DFT results

4H-SiC, tin substitutional on carbon, 4H, C(h) site, q = +1, S = 1/2, n_def = 1×10²⁰ cm⁻³, no phonon-carrier scattering by PBEsol (partly with r2SCAN force constants) + T-matrix and Boltzmann transport (remark: the same calculation in r2SCAN missed its lab check on dopants that give free carriers; the defect's scattering is probably a little low; leaves out scattering by the defect's spin or reorientation; rough, as its electronic state depends on the k-points; sensitive to a small gap between the defect's levels) → mean phonon-defect scattering rate from the force-constant change alone (2 THz) 0.89 ns⁻¹, mean phonon-defect scattering rate from the force-constant change alone (3 THz) 5.1 ns⁻¹, mean phonon-defect scattering rate from the force-constant change alone (4 THz) 20 ns⁻¹, mean phonon-defect scattering rate from the force-constant change alone (6 THz) 190 ns⁻¹, mean phonon-defect scattering rate from the force-constant change alone (8 THz) 200 ns⁻¹, mean phonon-defect scattering rate from the force-constant change alone (12 THz) 110 ns⁻¹
tetragonal (P42/nmc) Hf0.5Zr0.5O2 with Ga on 6.25% of the cation sites and compensating vacancies on 1.56% of the O sites, clamped to the polar phase's (001) plane at -2% biaxial strain, in its own lowest orientation, one quasi-random Hf15Zr15Ga2O63 cell by r2SCAN+rVV10 (remark: this method missed its lab check; the tetragonal cell is distorted, and is tetragonal only on average) → energy relative to the polar Pca21 film 4.8 meV per formula unit
CsCl-type RuAl(110) / 7.9 Si atoms nm⁻² / CsCl-type RuAl(110), sequence from the lowest layer up, close-packed atomic rows parallel to each other by GGA-PBEsol (remark: the same calculation in r2SCAN missed its lab check; an idealized interface; the parted faces rebuild) → work of separation (at the weakest cut) 4.33 J/m²
amorphous oxide with a metal composition of In:Ga:Zn = 1:1:2, Zn atom (bonded to 4 O at 1.91 to 2.04 Å), pristine, quenched model 3 by r²SCAN (remark: such values missed their lab check; a learned potential made the glass) → quadrupole coupling C_Q of ⁶⁷Zn 18.9 MHz, field-gradient asymmetry η 0.75
wurtzite Al0.67Sc0.33N with Y on 12.5% of the cation sites, stress-free, one quasi-random Al26Sc16Y6N48 cell, uniform polarization reversal through the layered hexagonal structure by r2SCAN+rVV10 → volume per cation site (at the transition state) 23.62 Å³, c/a ratio (at the transition state) 1.261, calculated band gap (at the transition state) 1.50 eV
interstitial Ru in amorphous HfSiO4, q = +2, mean over supercells by r²SCAN (remark: a learned potential made the glass) → Bader charge of Ru (at the transition state of migration) 1.16 e, net spin moment (at the transition state of migration) 2.7 μB, distance from Ru to its nearest atom (at the transition state of migration) 2.03 Å, strain energy of the glass (at the transition state of migration) 2.76 eV
polar orthorhombic (Pca21) HfO2 with Y on 6.25% of the cation sites and F on 3.12% of the anion sites, stress-free, one quasi-random Hf30Y2O62F2 cell, single domain, axis 1 the long one and 3 along the polarization as counted from fluorite by LDA (remark: not checked against measurements) → piezoelectric constant d33 -2.5 pm/V, piezoelectric constant d31 -1.4 pm/V, piezoelectric constant d32 -1.8 pm/V, piezoelectric constant d15 -1.7 pm/V, piezoelectric constant d24 7.4 pm/V, piezoelectric constant d33,f of a clamped film (along c) -3.62 pm/V
amorphous SiO2 with 4.1×10¹⁴ OH/cm², reaction O-H* + MoCp2H2 → O-MoH(C5H5)2* + H2 (MoCp2H2 = bis(cyclopentadienyl)dihydridomolybdenum) at a full inhibitor layer of (dimethylamino)trimethylsilane (bound by SiMe3(NMe2) + H* → SiC3H9* + C2H7N; 2.8 per nm²), less one molecule per cell,, surface cell area 1.45 nm², p = 10 Pa by transition-state theory on optB88-vdW//r2SCAN+rVV10 (remark: not checked against measurements; a spectator ligand has slipped on or left its metal; one patch of a glass that a learned potential made; the slab has a lower form; with estimated vibrations) → Arrhenius activation energy of the reaction from the adsorbed state (250 °C) 2.29 eV, log10 of the rate constant of the reaction from the adsorbed state in s⁻¹ (250 °C) -9.3, log10 of the reverse rate constant in s⁻¹ (250 °C) -5.1, log10 of the reaction probability per collision (250 °C) -18.5
interstitial O in amorphous In-Ga-Zn oxide (In:Ga:Zn = 2:1:2), at a site where it rests at charge 0 as a peroxide ion, with O bonded to Zn at 2.10 Å, In at 2.20 Å, In at 2.21 Å, and O bonded to In at 2.28 Å, In at 2.41 Å, In at 2.51 Å by HSE (remark: a learned potential made the glass; not checked against measurements, and a related check on crystals missed; one site in one model) → transition level above valence band (0/-2) 1.51 eV
an isolated pair of neutral V and Sr atoms, lowest electronic state found, relative to the separate atoms by scalar-relativistic r2SCAN (remark: not checked against measurements; r2SCAN's free V atom has a configuration that isn't the lowest in CCSD(T)) → interaction energy (0.9 Å apart) 193.7 eV, interaction energy (1 Å apart) 123.9 eV, interaction energy (1.1 Å apart) 79.55 eV, interaction energy (1.2 Å apart) 51.96 eV, interaction energy (1.3 Å apart) 34.04 eV, interaction energy (1.4 Å apart) 22.32 eV
pristine W(110), methoxo(methyl)bis(methylcyclopentadienyl)hafnium adsorbed on a full inhibitor layer of butanal (bound by butanal → C4H7O* + ½ H2; 4.0 per nm²), less one molecule per cell,, surface cell area 1.48 nm², p = 10 Pa by transition-state theory on r2SCAN+rVV10 (remark: not checked against measurements; with estimated vibrations) → log10 of the equilibrium fractional coverage by the intact molecule, ignoring reactions (250 °C) -5.0
YAl3N4 [Cm, No. 8], silicon substitutional on yttrium, chemically ordered alloy by DD-RSH-CAM → distance from the Si atom to its nearest neighbour, N (charge +1) 1.75 Å, displacement of the Si atom from the lattice site (charge +1) 0.03 Å
the aqueous cleavage of the Si-O bond of Si(OH)F2-OSiH3 (a cluster model of SiO2) by HF with H3O⁺, 3 further explicit waters, etchant at 1 mol/L, its parts already together, associative path by ωB97M-V/SMD//B3LYP-D4 (remark: this method missed its lab check) → Gibbs energy of the reactant complex relative to the separated reactants (25 °C) 27.5 kJ/mol, Gibbs energy of the first transition state relative to the separated reactants (Si-F forms and H transfer, 25 °C) 45.9 kJ/mol, Gibbs energy of the first intermediate relative to the separated reactants (adduct, 25 °C) 24.8 kJ/mol, Gibbs energy of the second transition state relative to the separated reactants (H transfer, 25 °C) 34.4 kJ/mol, Gibbs energy of the second intermediate relative to the separated reactants (adduct, 25 °C) 24.3 kJ/mol, Gibbs energy of the third transition state relative to the separated reactants (Si-O breaks, 25 °C) 30.7 kJ/mol
Hf-doped rutile TiO2 (1 Hf replacing Ti in 8 formula units), (101) film coherently strained to RuO2, space group P-1, ideal rutile axes by PBEsol on r2SCAN+rVV10 geometries (remark: not checked against measurements; for one orientation of the dopants) → mean Born effective charge of Ti along a 6.38 e, mean Born effective charge of Ti along b 6.07 e, mean Born effective charge of Ti along c 7.36 e, mean Born effective charge of Hf along a 6.14 e, mean Born effective charge of Hf along b 5.79 e, mean Born effective charge of Hf along c 7.03 e
Si_2O≡Si dangling bond near the interface in Si(001)/SiO2/Hf0.5Zr0.5O2, 0.5 Å into the Si from interface 4, the lower (001) face of Si against SiO2, Fermi level at the VBM of Si, against H2 molecules by HSE (remark: one site in one model; not checked against measurements) → formation energy from the H-passivated site (charge +1) 1.12 eV, formation energy from the H-passivated site (charge 0) 1.37 eV, formation energy from the H-passivated site (charge -1) 2.47 eV
(110)-oriented rutile SnO2 with a bare surface, ligand transfer O* + SO2Cl2 → O-SO2Cl* + Cl*, which hands Cl to a top Sn atom (originally bonded to 5 O), surface area of 1.29 nm² per cell by transition-state theory on RPBE//r2SCAN+rVV10 (remark: not checked against measurements; a higher saddle may lie on the way; sensitive to the slab's thickness; the barrier may be largely the molecule's release from another site) → log10 of the rate of crossing the barrier in s⁻¹ (from the gas at 1 Torr, per free site, 150 °C) -12.7, log10 of the rate of crossing the barrier in s⁻¹ (from the gas at 1 Torr, per free site, 250 °C) -10.2, log10 of the rate of crossing the barrier in s⁻¹ (from the gas at 1 Torr, per free site, 350 °C) -8.4
gas-phase ion-pair formation e⁻ + SiH(NsBu2) → SiH⁻ + NsBu2⁺ (rearranged) + e⁻ by PBE0-D3(BJ)//ωB97X-D3(BJ) (remark: not checked against measurements) → thermochemical threshold energy at 0 K 7.04 eV
amorphous oxide with a metal composition of In:Ga:Zn = 5:1:3, O atom (bonded to 2 In and 2 Zn; 3.48 Å from the defect) at an O vacancy holding one H (charge +1; as H on metal; the missing O was bonded to 3 In and 1 Zn; nearest metals In at 2.0 Å, In at 2.2 Å, Zn at 2.2 Å, In at 2.7 Å and In at 3.5 Å) by r²SCAN (remark: such values missed their lab check; a learned potential made the glass; the sign means little, as η is near 1) → quadrupole coupling C_Q of ¹⁷O 3.31 MHz, field-gradient asymmetry η 0.96
Al(CH3)(ads) → Al(ads) + CH3(ads) on Ni(111) by rev-vdW-DF2 (remark: this method missed its lab check) → activation barrier from the adsorbed reactant 1.26 eV
free-standing (211) slab of antipolar orthorhombic (Pbca) HfO2 with 5 cation layers, indexed using lattice parameters 10.0, 5.2 and 5.0 Å, applied biaxial strain of -1.5%, nothing adsorbed by r2SCAN+rVV10 (remark: not checked against measurements) → effective coordination number in cation layer 1 (counted from the surface, mean of both faces) 5.8, effective coordination number in cation layer 2 (counted from the surface, mean of both faces) 6.9, effective coordination number in cation layer 3 (counted from the surface, mean of both faces) 6.8
Rh [Fm-3m, No. 225], sheared along [1-10] on (111), cell otherwise free to relax by r²SCAN (remark: not checked against measurements) → engineering shear strain at the peak stress 14 %
HCl adsorbed on RhAl(110) exposing both Al and Rh atoms by r2SCAN+rVV10//rev-vdW-DF2 (remark: the same calculation in rev-vdW-DF2 missed its lab check on binding energies; some starts fell apart, so it may be short-lived) → harmonic free energy of adsorption at 10 Pa (200 °C) 0.67 eV, harmonic free energy of adsorption at 10 Pa (300 °C) 0.85 eV, harmonic free energy of adsorption at 10 Pa (400 °C) 1.04 eV
InP (F-43m) with Si on 3.12% of the In sites (6.1×10²⁰ cm⁻³), periodic array of neutral dopants, at the undoped r2SCAN+rVV10 lattice, no spin-orbit coupling by LAK on r2SCAN geometries (remark: not checked against measurements) → dopant scattering potential for electrons (rms matrix element times cell volume, between states 0.93 Å⁻¹ apart and 0.90 eV from the band edge) 220 eV Å³
amorphous InGaZnO4 of low density (5.24 g/cm³), Ga atom (bonded to 4 O at 1.82 to 1.89 Å), defect-free, quenched sample 1 by HSE06 on r2SCAN geometries (remark: such values missed their lab check; a learned potential made the glass) → quadrupole coupling C_Q of ⁷¹Ga 16.9 MHz
a free-standing (101) film of 6 cation layers cut from tetragonal (P42/nmc) Hf0.5Zr0.5O2, indexed on a 3.6 × 3.6 × 5.2 Å cell, Hf and Zr in alternate planes, bare by r2SCAN+rVV10 (remark: not checked against measurements) → effective coordination number in cation layer 1 (counted from the surface, mean of both faces) 6.1, effective coordination number in cation layer 2 (counted from the surface, mean of both faces) 7.0, effective coordination number in cation layer 3 (counted from the surface, mean of both faces) 6.9
otherwise H-covered Si0.5Ge0.5(001)-2×1, strained to the lattice of Si (−2.0%), reaction Cl* + H* → HCl(g) (recombinative desorption) at the two atoms of one dimer (Ge-Cl and Ge-H), 2.36 nm² cell by r2SCAN+rVV10 (remark: this method missed its lab check on barriers; one random arrangement of the alloy) → activation barrier 1.82 eV, reverse barrier (from the adsorbed products) 0.01 eV, overall barrier (largest rise from any state to a later one, desorption included) 2.11 eV
IrCl(CO)3* on Si-terminated IrSi(011) (setting with b < a < c) by rev-vdW-DF2 (remark: some starts fell apart, so it may be short-lived) → shortest bond from adsorbate Ir to surface Si 2.31 Å, shortest bond from adsorbate Ir to surface Ir 2.85 Å, shortest bond from adsorbate C to surface Ir 1.99 Å, shortest bond from adsorbate Cl to surface Si 2.18 Å, longest Ir-C bond length within the adsorbate 2.19 Å, longest C-O bond length within the adsorbate 1.18 Å
monoclinic (P21/c) HfO2 with La on 6.25% of the cation sites and Ta on 6.25% of the cation sites, clamped to the polar phase's (001) plane at -2% biaxial strain, in its own lowest orientation, one quasi-random Hf28La2Ta2O64 cell by r2SCAN+rVV10 → mean Bader charge of La 2.13 e, mean Bader charge of Hf 2.71 e, mean Bader charge of Ta 3.03 e, mean Bader charge of O -1.35 e
CH3 adsorbed on Si-terminated ZrSi2(021) (axes c < a < b) by detailed balance with unit sticking on r2SCAN+rVV10//rev-vdW-DF2 (remark: the same calculation in rev-vdW-DF2 missed its lab check on binding energies) → log10 of the desorption rate constant in s⁻¹ (200 °C) -12.0, log10 of the desorption rate constant in s⁻¹ (300 °C) -7.1, log10 of the desorption rate constant in s⁻¹ (400 °C) -3.6
an isolated pair of neutral Ta and Re atoms, lowest electronic state found, head-on collision, by centre-of-mass energy by scalar-relativistic r2SCAN (remark: not checked against measurements) → distance of closest approach (at 300 eV) 0.975 Å, distance of closest approach (at 1000 eV) 0.756 Å, distance of closest approach (at 3000 eV) 0.577 Å
isolated neutral Cl–Zr atom pair, lowest-lying state found, classical elastic scattering, repulsive part of the interaction, vs. relative kinetic energy by scalar-relativistic MP2 (remark: not checked against measurements; less sure, as one determinant describes the pair poorly) → momentum-transfer cross section (at 100 eV) 4.07 Å², momentum-transfer cross section (at 300 eV) 2.45 Å², momentum-transfer cross section (at 1000 eV) 1.20 Å², momentum-transfer cross section (at 3000 eV) 0.575 Å²
Si-Cl bond cleavage in SiH2(SiH3)-Cl (cluster model of halogen-etched Si) by aqueous OH⁻, 3 extra explicit H2O, [etchant] = 1 M, direct route, no adduct by DLPNO-CCSD(T)/CBS//B3LYP-D4 plus ωB97M-V/SMD solvation (remark: this method missed its lab check) → Gibbs energy of the reactant complex relative to the separated reactants (25 °C) 31.4 kJ/mol, Gibbs energy of the product complex relative to the separated reactants (25 °C) -87.0 kJ/mol